Relaxed structures from a DFT study of an N vacancy near the interface of Si3N4 on the polar faces of Al0.25Ga0.75N

They can include metastable forms and reference structures, such as a clean host or a free molecule. Learned potentials proposed many of the starting structures, and made any amorphous part.

A reaction's end (Al20Ga55H22N145Si50, charge +2), relaxed in r2SCAN:
292
Lattice="11.4786 0 0 -0.4415 11.4701 0 -0.3003 -0.2072 23.7841" pbc="T T T"
H 7.393 10.418 0.026
N 10.231 1.211 0.46
N 0.054 6.632 0.611
N 9.198 4.42 0.681
N 7.008 1.976 0.76
N 3.861 2.738 0.839
N 0.774 3.544 0.837
N 6.11 5.032 0.754
N 10.612 9.693 0.833
N 1.685 0.442 0.944
N 3.126 5.835 0.912
N 8.337 7.387 0.916
N 5.282 8.072 0.904
N 2.183 8.939 0.852
N 4.422 11.171 0.912
N 7.534 10.447 1.024
Ga 8.766 2.518 1.245
Al 9.314 10.982 1.344
Al 0.443 1.698 1.359
Ga 5.72 3.202 1.418
Ga 10.971 4.879 1.435
Ga 7.857 5.589 1.449
Al 4.786 6.292 1.447
Ga 1.83 7.083 1.397
Ga 10.165 7.88 1.373
Al 0.887 10.214 1.428
Ga 3.376 0.945 1.505
Ga 2.603 4.138 1.468
Ga 7.027 8.653 1.545
Ga 3.95 9.355 1.51
Ga 6.674 0.319 1.575
N 8.81 2.529 3.244
N 9.266 10.954 3.249
N 0.384 1.771 3.269
N 10.987 4.856 3.331
N 10.127 7.861 3.312
N 0.894 10.099 3.331
N 3.517 0.98 3.42
N 5.692 3.333 3.36
N 2.602 4.079 3.404
N 7.847 5.562 3.364
N 4.847 6.347 3.363
N 1.766 7.132 3.377
N 6.978 8.634 3.448
N 3.931 9.347 3.426
N 6.583 0.229 3.459
Ga 1.703 0.463 3.949
Al 3.067 5.849 3.943
Ga 10.125 1.262 3.955
Ga 7.032 2.05 3.987
Ga 3.928 2.782 4.012
Ga 0.831 3.531 3.98
Ga 9.222 4.301 3.962
Al 6.109 5.077 3.979
Ga -0.006 6.624 4.004
Ga 8.355 7.356 3.989
Al 5.245 8.096 4.019
Al 2.167 8.877 4.008
Ga 10.584 9.666 3.951
Ga 7.508 10.435 4.015
Ga 4.371 11.162 4.064
N 1.71 0.475 5.906
N 10.115 1.243 5.9
N 7.008 1.978 5.931
N 3.915 2.768 5.942
N 0.794 3.555 5.926
N 9.267 4.31 5.904
N 6.123 5.056 5.858
N 3.017 5.857 5.855
N -0.012 6.57 5.946
N 8.352 7.37 5.917
N 5.211 8.142 5.893
N 2.185 8.867 5.902
N 10.559 9.665 5.893
N 7.448 10.463 5.947
N 4.388 11.144 6.001
Al 6.568 0.225 6.547
Ga 8.784 2.513 6.534
Ga 2.585 4.066 6.534
Al 10.998 4.813 6.525
Ga 7.889 5.567 6.503
Ga 4.792 6.333 6.523
Al 1.738 7.109 6.497
Ga 10.13 7.885 6.537
Ga 6.994 8.65 6.518
Al 3.913 9.376 6.532
Ga 3.47 0.98 6.576
Ga 0.401 1.751 6.572
Ga 5.685 3.279 6.553
Ga 0.853 10.158 6.563
Ga 9.236 10.93 6.558
N 6.547 0.223 8.444
N 10.998 4.796 8.418
N 7.835 5.559 8.433
N 1.734 7.104 8.382
N 3.934 9.337 8.416
N 3.432 1.011 8.533
N 0.427 1.706 8.539
N 8.768 2.507 8.468
N 5.641 3.292 8.502
N 2.619 4.013 8.489
N 4.837 6.323 8.476
N 10.114 7.92 8.475
N 6.953 8.631 8.454
N 0.859 10.203 8.531
N 9.224 10.924 8.502
Ga 9.206 4.319 9.03
Ga -0.032 6.61 9.018
Ga 8.321 7.365 9.011
Al 5.23 8.097 9.03
Ga 10.098 1.242 9.119
Ga 6.989 2.003 9.1
Al 3.907 2.765 9.105
Ga 0.848 3.524 9.13
Al 6.115 5.041 9.051
Ga 3.029 5.822 9.082
Ga 2.165 8.865 9.107
Ga 7.438 10.413 9.083
Ga 4.318 11.141 9.063
Al 1.73 0.464 9.177
Ga 10.57 9.701 9.186
N 6.128 5.006 10.941
N -0.024 6.645 10.941
N 8.338 7.384 10.92
N 5.208 8.09 10.914
N 3.905 2.769 11.007
N 9.188 4.312 10.953
N 2.964 5.842 11.027
N 7.431 10.411 11.042
N 4.259 11.054 11.004
N 1.699 0.466 11.115
N 10.071 1.296 11.062
N 7.037 1.977 11.072
N 0.813 3.499 11.128
N 2.181 8.808 11.071
N 10.561 9.762 11.203
Ga 10.96 4.867 11.504
Ga 4.78 6.275 11.541
Ga 6.466 0.16 11.586
Al 8.783 2.575 11.574
Ga 5.676 3.237 11.629
Ga 7.856 5.623 11.569
Al 1.668 7.072 11.645
Ga 10.09 7.911 11.573
Ga 6.977 8.6 11.553
Al 3.927 9.27 11.598
Ga 3.494 0.977 11.694
Al 0.35 1.714 11.655
Ga 9.127 11.024 11.746
Ga 2.595 4.061 11.758
Ga 0.944 10.117 11.847
H 0.218 1.528 13.236
H 3.857 1.173 13.314
N 6.049 -0.052 13.409
N 8.924 2.936 13.385
N 10.77 5.2 13.436
N 4.98 6.104 13.442
N 6.96 8.283 13.443
N 8.056 5.77 13.493
N 1.38 7.145 13.516
N 9.969 7.829 13.471
N 4.047 8.684 13.548
N 2.929 4.247 13.64
N 5.55 3.145 13.711
N 8.973 -0.015 13.802
H -0.032 4.54 13.844
N 1.574 9.825 13.788
Si 9.122 4.558 13.916
H 4.252 9.623 13.931
H 6.519 3.375 13.96
Si -0.234 6.847 14.039
Si 8.373 7.414 13.978
Si 5.473 7.609 14.025
H 0.39 2.648 14.244
Si 4.535 4.644 14.181
Si 2.376 8.329 14.278
H 9.271 10.957 14.343
Si 5.501 1.305 14.383
Si 8.771 1.701 14.547
Si 6.905 11.172 14.481
N 0.511 3.36 14.987
N 7.185 1.374 15.111
Si 2.149 3.843 15.082
Si 0.884 10.598 15.069
N 1.485 0.802 15.36
N 10.651 10.613 15.514
N 9.174 4.305 15.589
N 3.34 2.72 15.717
N 5.679 7.636 15.743
N 8.441 7.86 15.697
N 4.59 0.429 15.767
N 10.034 1.792 15.766
N -0.413 6.79 15.808
N 6.542 10.173 15.799
N 4.676 4.828 15.918
Si 10.561 3.399 15.99
N 2.784 7.976 15.971
Si -0.143 0.777 16.098
Si 2.978 1.157 16.146
H 9.003 5.092 16.197
N 1.923 5.222 16.204
Si 7.008 8.589 16.279
Si 9.784 7.587 16.695
Si 4.355 7.905 16.723
N 1.292 10.015 16.693
Si 4.517 3.351 16.817
Si 0.407 5.638 16.8
Si 5.19 10.833 16.764
H 6.375 2.043 16.903
Si 3.417 5.396 17.009
Si -0.344 10.172 17.119
N 11.063 4.182 17.42
Si 2.443 9.062 17.397
N 4.189 9.524 17.388
N 5.663 2.368 17.567
H 6.88 6.01 17.7
N -0.145 0.287 17.84
N 2.524 1.359 17.794
N 10.367 8.851 17.781
N 9.453 6.438 17.923
N 4.052 6.674 17.922
N 6.738 0.104 18.043
N 7.084 8.765 18
H 1.85 0.688 18.133
N 3.476 4.032 18.06
H 0.502 6.616 18.105
H 8.773 2.216 18.603
Si 7.988 5.988 18.668
Si 7.305 10.373 18.719
Si 2.682 2.738 18.781
Si 10.146 3.921 18.907
Si 5.826 1.29 19.001
N 9.719 2.24 18.976
N 1.843 8.703 19.021
Si 10.624 6.595 19.165
Si 10.366 0.679 19.252
N 8.454 4.449 19.257
N 8.933 10.68 19.297
Si 10.069 9.313 19.445
Si 4.321 6.253 19.613
Si 6.54 8.124 19.561
N -0.349 5.118 19.805
N 3.933 2.23 19.873
N 1.397 3.102 19.891
N 4.462 11.278 19.865
N 5.466 4.88 19.986
N 7.572 6.889 20.096
N 4.934 7.869 20.096
N 6.448 2.448 20.227
N 10.002 7.78 20.176
N 6.61 9.746 20.178
Si 1.587 10.07 20.176
Si 7.168 4.016 20.305
N 2.618 6.057 20.272
N -0.107 9.962 20.35
N 2.147 0.31 20.405
Si 1.232 4.782 20.513
Si 3.77 0.723 20.638
Si 4.943 3.352 20.588
Si 2.135 7.726 20.605
Si 4.68 9.638 20.634
Si 1.131 1.621 20.928
H -0.432 10.754 20.917
N 10.994 0.955 20.99
N 2.878 9.295 21.193
Si 8.762 7.371 21.325
N 0.765 7.504 21.743
H 0.228 8.371 21.694
Si 7.285 10.084 21.739
N 8.37 0.276 21.998
N 7.372 4.318 22.035
N 8.264 8.768 22.137
H 7.564 0.871 22.217
N 4.523 3.606 22.237
N 0.789 4.875 22.198
N 9.593 6.036 22.217
N 4.058 0.903 22.331
N 5.47 10.096 22.256
Si 9.823 1.263 22.385
N 1.687 2.308 22.41
N 10.134 3.057 22.36
H 5.455 6.112 22.359
Si -0.14 6.276 22.615
Si 8.983 4.414 22.7
Si 5.777 4.739 22.793
Si 3.411 2.427 22.92
Si 0.389 3.383 22.904
Si 4.42 11.112 23.058
H 1.941 8.716 23.613
H 10.256 9.466 23.594
H 7.987 7.323 23.689
H 5.004 7.928 23.668

A reaction's end (Al20Ga55H22N145Si50, charge +2), relaxed in r2SCAN:
292
Lattice="11.4786 0 0 -0.4415 11.4701 0 -0.3003 -0.2072 23.7841" pbc="T T T"
H 7.342 10.405 0.036
N 10.22 1.142 0.47
N 9.156 4.354 0.701
N 6.061 4.984 0.743
N -0.015 6.521 0.693
N 6.978 1.923 0.762
N 3.856 2.685 0.809
N 0.744 3.473 0.872
N 3.089 5.801 0.878
N 8.3 7.338 0.911
N 5.248 8.033 0.913
N 2.149 8.891 0.885
N 10.588 9.629 0.853
N 4.398 11.149 0.906
N 1.667 0.387 0.96
N 7.509 10.406 1.03
Ga 8.741 2.451 1.245
Al 0.421 1.633 1.383
Ga 5.697 3.155 1.422
Ga 2.582 4.09 1.449
Ga 7.818 5.542 1.447
Al 4.748 6.255 1.443
Ga 1.784 7.032 1.414
Ga 10.123 7.823 1.4
Al 9.293 10.927 1.354
Ga 3.354 0.905 1.509
Ga 10.925 4.788 1.485
Ga 6.999 8.611 1.545
Ga 3.923 9.328 1.515
Al 0.856 10.165 1.452
Ga 6.653 0.277 1.598
N 8.784 2.493 3.247
N 0.363 1.732 3.286
N 10.098 7.828 3.332
N 9.242 10.921 3.256
N 3.495 0.955 3.423
N 5.669 3.306 3.359
N 2.583 4.051 3.389
N 10.958 4.809 3.368
N 7.817 5.531 3.363
N 4.815 6.318 3.357
N 1.74 7.098 3.386
N 6.954 8.604 3.448
N 3.907 9.324 3.429
N 0.867 10.067 3.35
N 6.56 0.201 3.474
Ga 1.684 0.432 3.962
Ga 10.1 1.231 3.965
Ga 7.009 2.024 3.996
Ga 3.906 2.758 4.015
Ga 0.815 3.495 3.991
Ga 9.187 4.266 3.976
Al 6.081 5.051 3.98
Al 3.042 5.819 3.952
Ga -0.033 6.589 4.013
Ga 8.325 7.325 3.996
Al 5.22 8.071 4.019
Al 2.144 8.849 4.013
Ga 10.558 9.636 3.965
Ga 7.486 10.404 4.023
Ga 4.347 11.138 4.072
N 1.695 0.464 5.914
N 10.094 1.234 5.907
N 6.988 1.971 5.937
N 3.897 2.76 5.942
N 0.78 3.543 5.932
N 9.243 4.299 5.913
N 6.101 5.046 5.858
N 2.998 5.843 5.857
N 8.331 7.358 5.92
N 5.192 8.132 5.892
N 2.168 8.854 5.905
N 10.539 9.655 5.901
N -0.031 6.559 5.951
N 7.429 10.453 5.951
N 4.37 11.136 6.005
Ga 8.764 2.505 6.543
Ga 2.568 4.055 6.543
Al 10.98 4.803 6.528
Ga 7.867 5.56 6.509
Ga 4.773 6.326 6.526
Al 1.72 7.098 6.498
Ga 10.11 7.875 6.54
Ga 6.976 8.641 6.52
Al 3.896 9.37 6.532
Al 6.55 0.218 6.552
Ga 3.454 0.974 6.583
Ga 0.383 1.741 6.577
Ga 5.665 3.272 6.56
Ga 0.835 10.148 6.566
Ga 9.217 10.922 6.564
N 6.534 0.236 8.447
N 10.985 4.805 8.418
N 7.82 5.572 8.435
N 1.721 7.109 8.377
N 3.924 9.35 8.413
N 3.421 1.024 8.537
N 0.413 1.717 8.539
N 8.752 2.52 8.474
N 5.625 3.304 8.508
N 2.605 4.021 8.492
N 4.824 6.334 8.475
N 10.1 7.927 8.472
N 6.944 8.643 8.452
N 0.847 10.213 8.529
N 9.21 10.936 8.503
Ga 9.192 4.334 9.032
Ga -0.046 6.62 9.018
Ga 8.311 7.378 9.015
Al 5.222 8.111 9.024
Ga 10.084 1.255 9.12
Ga 6.974 2.017 9.107
Al 3.893 2.779 9.115
Ga 0.832 3.536 9.135
Al 6.103 5.055 9.055
Ga 3.016 5.832 9.083
Ga 2.155 8.871 9.095
Ga 7.426 10.427 9.085
Ga 4.307 11.155 9.066
Al 1.717 0.478 9.174
Ga 10.556 9.711 9.183
N 6.12 5.039 10.943
N -0.03 6.674 10.936
N 8.334 7.418 10.921
N 5.211 8.124 10.901
N 3.892 2.801 11.017
N 9.178 4.352 10.95
N 2.958 5.869 11.024
N 2.182 8.83 11.046
N 7.425 10.446 11.041
N 4.257 11.086 11.009
N 1.692 0.499 11.103
N 10.06 1.33 11.058
N 7.026 2.012 11.079
N 0.802 3.527 11.129
N 10.552 9.79 11.191
Ga 10.952 4.901 11.511
Ga 4.774 6.319 11.527
Ga 6.462 0.193 11.591
Al 8.777 2.618 11.572
Ga 5.663 3.276 11.63
Ga 7.848 5.663 11.577
Al 1.661 7.103 11.637
Ga 10.089 7.94 11.582
Ga 6.977 8.636 11.552
Al 3.923 9.301 11.578
Ga 3.484 1.006 11.698
Al 0.34 1.742 11.653
Ga 9.123 11.058 11.743
Ga 2.578 4.096 11.767
Ga 0.942 10.144 11.81
H 0.193 1.553 13.23
H 3.86 1.218 13.311
N 6.067 0.015 13.424
N 8.932 3.008 13.373
N 10.772 5.255 13.432
N 4.983 6.188 13.422
N 6.972 8.363 13.45
N 8.052 5.84 13.496
N 1.385 7.204 13.505
N 9.982 7.879 13.48
N 4.061 8.757 13.518
N 2.895 4.344 13.649
N 5.536 3.225 13.724
N 1.583 9.9 13.709
N 8.985 0.058 13.789
H -0.041 4.591 13.854
Si 9.125 4.631 13.917
H 4.26 9.701 13.893
H 6.504 3.479 13.955
Si 8.384 7.486 13.993
Si 5.484 7.685 14.023
Si -0.22 6.892 14.064
Si 4.496 4.75 14.161
Si 2.388 8.395 14.237
H 0.41 2.718 14.257
H 9.292 11.039 14.34
Si 5.531 1.387 14.376
Si 8.8 1.775 14.529
Si 6.932 11.246 14.487
Si 0.851 10.705 14.949
N 0.509 3.44 14.987
N 7.212 1.458 15.107
Si 2.128 3.956 15.114
N 1.486 0.902 15.298
N 10.632 10.714 15.45
N 9.169 4.378 15.587
N 3.346 2.811 15.711
N 5.707 7.711 15.742
N 8.458 7.951 15.708
N 4.634 0.563 15.78
N 10.033 1.873 15.77
N -0.388 6.831 15.813
N 4.616 4.974 15.885
N 2.828 8.039 15.918
N 6.607 10.296 15.855
Si 10.566 3.489 15.993
Si -0.135 0.859 16.08
Si 2.982 1.236 16.095
H 9.019 5.17 16.197
N 1.889 5.267 16.306
Si 7.025 8.675 16.299
N 1.288 10.092 16.51
H 6.594 2.329 16.608
Si 4.575 3.479 16.718
Si 9.818 7.633 16.686
Si 4.376 7.933 16.727
Si 5.214 10.937 16.765
Si 0.396 5.769 16.988
Si -0.325 10.229 17.043
Si 3.389 5.439 17.057
Si 2.531 9.263 17.178
N 5.943 2.701 17.329
N 4.235 9.615 17.266
N 11.037 4.187 17.45
H 6.887 6.047 17.712
N 10.44 8.901 17.75
N -0.115 0.322 17.807
N 2.544 1.342 17.751
N 9.463 6.479 17.884
N 4.053 6.702 17.97
N 7.027 8.851 18.021
H 1.812 0.715 18.064
N 3.58 4.022 18.075
N 6.604 0.206 18.192
H 9.066 2.154 18.207
Si 8.039 6.04 18.635
H 1.088 8.43 18.637
Si 6.05 1.75 18.743
Si 2.819 2.672 18.755
N 1.983 8.896 18.761
Si 7.296 10.433 18.805
Si 10.14 3.906 18.931
N 9.724 2.211 18.989
Si 10.811 6.531 19.028
Si 10.413 0.665 19.264
N 8.486 4.509 19.261
N 8.991 10.668 19.297
Si 10.199 9.283 19.451
N 4.286 1.991 19.629
Si 4.33 6.222 19.644
Si 6.56 8.162 19.586
N -0.327 5.021 19.851
N 1.634 3.039 19.965
N 5.475 4.852 20.002
N 3.796 10.515 19.974
N 7.609 6.911 20.075
N 10.114 7.704 20.127
Si 1.925 9.993 20.128
N 6.614 2.544 20.169
N 5 7.749 20.193
N 6.641 9.758 20.227
Si 7.202 4.162 20.314
N 0.116 9.854 20.31
N 2.183 0.313 20.419
N 2.636 5.942 20.446
Si 3.847 0.541 20.545
Si 5.032 3.271 20.56
Si 1.226 4.666 20.555
Si 4.495 9.271 20.896
H -0.182 10.606 20.929
N 11.024 0.935 20.987
Si 1.18 1.555 20.953
Si 2.159 7.334 21.313
Si 8.847 7.343 21.264
N 2.83 8.845 21.465
H 7.598 0.86 21.824
H 0.216 8.297 21.794
Si 7.339 10.012 21.756
N 8.378 0.217 21.993
N 0.631 7.382 21.994
N 7.332 4.334 22.06
N 8.354 8.723 22.132
N 4.166 0.859 22.238
N 4.511 3.513 22.172
N 0.755 4.785 22.249
N 9.544 5.957 22.234
N 5.442 9.944 22.327
Si 9.824 1.202 22.389
N 10.097 2.99 22.39
H 5.338 6.057 22.36
N 1.679 2.226 22.462
Si 8.94 4.35 22.727
Si -0.263 6.123 22.72
Si 5.727 4.699 22.782
Si 3.413 2.34 22.891
Si 0.366 3.288 22.942
Si 4.482 11.094 23.068
H 1.908 8.71 23.649
H 10.224 9.396 23.614
H 7.978 7.273 23.681
H 4.984 7.908 23.68

A reaction's end (Al20Ga55H22N145Si50, charge +2), relaxed in r2SCAN:
292
Lattice="11.4786 0 0 -0.4415 11.4701 0 -0.3003 -0.2072 23.7841" pbc="T T T"
H 7.296 10.282 0.023
N 10.2 1.196 0.476
N 0.03 6.614 0.595
N 9.17 4.401 0.686
N 6.99 1.977 0.765
N 3.838 2.721 0.827
N 6.092 5.026 0.771
N 2.124 8.891 0.847
N 10.563 9.673 0.828
N 4.301 11.081 0.762
N 1.637 0.413 0.926
N 0.749 3.514 0.856
N 3.098 5.804 0.922
N 8.305 7.366 0.934
N 5.244 8.042 0.91
N 7.47 10.416 1.008
Ga 8.734 2.49 1.259
Al 9.252 10.961 1.326
Ga 6.541 0.275 1.423
Ga 3.356 0.896 1.438
Al 0.408 1.667 1.37
Ga 5.694 3.182 1.408
Ga 10.943 4.854 1.435
Ga 1.8 7.046 1.403
Ga 10.132 7.861 1.37
Al 0.843 10.187 1.417
Ga 2.587 4.101 1.47
Ga 7.836 5.57 1.464
Al 4.757 6.27 1.456
Ga 3.902 9.331 1.495
Ga 6.984 8.627 1.557
N 9.231 10.934 3.237
N 0.362 1.748 3.277
N 8.791 2.51 3.255
N 10.964 4.837 3.333
N 10.105 7.84 3.313
N 0.864 10.075 3.324
N 6.53 0.204 3.366
N 3.493 0.953 3.378
N 5.666 3.317 3.357
N 2.579 4.055 3.409
N 7.827 5.543 3.378
N 4.822 6.324 3.372
N 1.74 7.107 3.384
N 3.9 9.32 3.417
N 6.949 8.609 3.459
Ga 1.69 0.441 3.929
Ga 10.101 1.237 3.949
Ga 6.999 2.008 3.939
Al 3.045 5.825 3.943
Ga 10.553 9.65 3.941
Ga 3.907 2.75 3.991
Ga 0.81 3.51 3.978
Ga 9.2 4.279 3.967
Al 6.087 5.054 3.98
Ga -0.03 6.604 4.006
Ga 8.332 7.339 3.99
Al 5.216 8.076 4.017
Al 2.141 8.856 4.001
Ga 7.457 10.432 3.973
Ga 4.347 11.142 4.033
N 1.7 0.457 5.897
N 10.102 1.225 5.899
N 6.993 1.954 5.905
N 3.901 2.747 5.932
N 0.78 3.539 5.929
N 9.255 4.295 5.911
N 6.11 5.04 5.863
N 3.003 5.84 5.861
N 8.34 7.356 5.922
N 5.194 8.126 5.895
N 2.169 8.851 5.902
N 10.543 9.65 5.889
N 7.427 10.453 5.923
N -0.026 6.555 5.952
N 4.373 11.127 5.985
Al 6.552 0.209 6.531
Ga 8.766 2.494 6.518
Ga 5.675 3.256 6.535
Ga 2.575 4.046 6.526
Al 10.987 4.798 6.527
Ga 7.877 5.554 6.502
Ga 4.78 6.318 6.521
Al 1.726 7.094 6.496
Ga 10.118 7.871 6.535
Ga 6.98 8.64 6.504
Al 3.899 9.363 6.524
Ga 9.215 10.913 6.542
Ga 3.459 0.961 6.563
Ga 0.391 1.732 6.561
Ga 0.839 10.143 6.553
N 6.543 0.211 8.436
N 10.997 4.789 8.425
N 7.834 5.551 8.439
N 1.733 7.096 8.387
N 6.952 8.62 8.449
N 3.931 9.326 8.416
N 3.429 0.999 8.53
N 0.426 1.695 8.537
N 8.764 2.498 8.462
N 5.639 3.28 8.496
N 2.618 4.003 8.488
N 4.835 6.314 8.481
N 10.113 7.908 8.479
N 0.857 10.192 8.532
N 9.219 10.912 8.495
Ga 9.203 4.309 9.026
Al 6.114 5.03 9.046
Ga -0.032 6.602 9.022
Ga 8.32 7.358 9.011
Al 5.231 8.088 9.028
Ga 10.095 1.231 9.105
Ga 6.987 1.991 9.088
Al 3.908 2.754 9.094
Ga 0.846 3.514 9.121
Ga 3.03 5.812 9.079
Ga 2.164 8.857 9.108
Ga 7.435 10.401 9.072
Ga 4.316 11.131 9.052
Al 1.728 0.454 9.171
Ga 10.568 9.691 9.178
N 6.137 5.002 10.944
N 8.351 7.38 10.928
N 5.223 8.087 10.922
N 3.913 2.761 11.004
N 9.198 4.31 10.957
N 2.976 5.837 11.032
N -0.009 6.644 10.954
N 7.441 10.4 11.036
N 4.268 11.048 10.999
N 1.707 0.46 11.122
N 10.08 1.289 11.055
N 7.047 1.969 11.068
N 0.82 3.496 11.128
N 2.193 8.806 11.084
N 10.572 9.755 11.207
Ga 10.971 4.867 11.502
Ga 4.792 6.272 11.544
Ga 6.478 0.151 11.572
Al 8.794 2.57 11.566
Ga 5.687 3.231 11.62
Ga 7.866 5.62 11.572
Ga 10.103 7.906 11.58
Ga 6.993 8.595 11.563
Al 3.942 9.268 11.602
Ga 3.507 0.97 11.679
Al 0.356 1.713 11.65
Ga 2.604 4.055 11.745
Al 1.687 7.069 11.655
Ga 9.138 11.017 11.732
Ga 0.953 10.113 11.854
H 0.227 1.55 13.237
H 3.912 1.17 13.317
N 6.066 -0.083 13.395
N 8.952 2.929 13.38
N 10.796 5.208 13.453
N 8.083 5.774 13.5
N 4.998 6.103 13.452
N 1.419 7.142 13.54
N 10.003 7.83 13.493
N 6.993 8.279 13.465
N 2.943 4.237 13.635
N 4.073 8.681 13.569
N 5.566 3.14 13.703
N 8.999 -0.031 13.79
H -0.004 4.542 13.839
N 1.591 9.819 13.821
Si 9.142 4.553 13.912
H 4.287 9.624 13.939
H 6.534 3.366 13.954
Si 8.409 7.413 14.005
Si 5.502 7.604 14.042
Si -0.194 6.857 14.05
H 0.386 2.654 14.231
Si 4.556 4.633 14.173
Si 2.406 8.339 14.303
H 9.292 10.941 14.334
Si 5.506 1.282 14.357
Si 8.786 1.682 14.528
Si 6.926 11.154 14.46
N 0.52 3.35 14.996
N 7.198 1.36 15.08
Si 2.171 3.804 15.068
Si 0.905 10.585 15.109
N 1.501 0.794 15.363
N 9.183 4.292 15.586
N 10.685 10.588 15.571
N 3.358 2.698 15.702
N 8.497 7.857 15.733
N 4.626 0.417 15.764
N 10.042 1.761 15.756
N 5.714 7.633 15.767
N 6.582 10.166 15.789
N 4.694 4.815 15.914
N -0.363 6.808 15.86
Si 10.552 3.361 15.982
N 2.814 8.014 16.016
Si -0.123 0.767 16.122
Si 3.005 1.135 16.146
H 9.003 5.075 16.197
N 1.936 5.222 16.183
Si 7.055 8.591 16.294
Si 0.377 5.521 16.695
Si 4.389 7.932 16.734
Si 4.509 3.332 16.822
Si 9.834 7.617 16.772
N 1.344 10.052 16.763
Si 5.268 10.861 16.767
H 6.379 2.063 16.868
Si 3.449 5.398 16.975
Si -0.3 10.203 17.193
N 11.047 4.149 17.418
N 4.263 9.553 17.411
Si 2.531 9.146 17.455
N 5.676 2.367 17.553
H 6.958 6.106 17.649
N 2.58 1.351 17.791
N -0.126 0.324 17.868
N 4.048 6.682 17.936
N 10.434 8.877 17.859
N 6.87 0.14 18.011
N 3.434 4.026 18.024
N 9.535 6.463 17.983
N 7.141 8.791 18.009
H 2.037 0.614 18.213
H 8.722 2.143 18.581
Si 8.026 6.039 18.663
Si 7.4 10.396 18.72
Si 2.634 2.734 18.783
Si 10.035 3.908 18.889
Si 5.934 1.3 18.975
N 9.658 2.225 18.972
H 2.357 5.533 19
N 8.367 4.451 19.188
N 2.042 8.806 19.181
Si 10.385 0.704 19.285
Si 10.697 6.651 19.286
N 9.005 10.689 19.35
Si 10.13 9.329 19.546
Si 4.467 6.369 19.604
Si 6.572 8.176 19.572
N 4.985 -0.012 19.781
N 1.236 3.008 19.809
N 10.961 5.035 19.833
Si 1.363 7.372 19.933
N 3.772 2.358 19.983
N 5.425 4.94 19.98
N 2.327 5.845 19.97
N 7.526 6.879 20.1
N 4.944 7.967 20.093
N 6.386 2.517 20.191
N 9.887 7.825 20.243
N 6.663 9.803 20.164
Si 7.13 4.059 20.295
N 2.153 0.341 20.351
Si 1.736 10.095 20.429
Si 0.986 4.575 20.515
N 0.003 9.899 20.494
Si 3.781 0.786 20.638
Si 4.884 3.407 20.594
Si 4.812 9.813 20.636
Si 1.12 1.587 20.926
N 10.989 0.928 21.01
H -0.36 10.7 21.032
Si 8.689 7.386 21.37
N 3.161 9.897 21.484
N 0.745 7.421 21.634
H 0.241 8.312 21.651
Si 7.259 10.125 21.785
N 8.365 0.304 22.015
N 7.35 4.332 22.024
N 4.508 3.679 22.249
N 0.728 4.827 22.198
N 9.549 6.026 22.227
N 8.167 8.756 22.197
N 5.532 10.187 22.239
N 4.078 0.965 22.313
H 7.571 0.836 22.397
Si 9.806 1.253 22.401
N 1.67 2.317 22.388
N 10.108 3.036 22.373
H 5.492 6.147 22.388
Si -0.187 6.243 22.604
Si 8.954 4.398 22.708
Si 5.77 4.759 22.816
Si 4.053 10.851 22.807
Si 3.43 2.433 22.897
Si 0.359 3.335 22.93
H 1.896 8.646 23.611
H 10.205 9.442 23.589
H 7.941 7.318 23.71
H 4.979 7.89 23.673
